r2SCAN+rVV10 predicts that (cyclopentadienyl)tris(dimethylamido)zirconium adsorbed on bare W(110) (1.13 nm² cell) (remark: crowded by its periodic images; the adsorbed molecule has a nearly broken bond) has a change in the surface-normal dipole moment per cell on adsorption, positive if its positive end is on the vacuum side of 1.16 e Å, an adsorption-induced work function change of -1.86 eV, an adsorption-energy ZPE correction of -0.12 eV and a harmonic-limit adsorption entropy at 250 °C, 1 bar of -268 J/(mol K).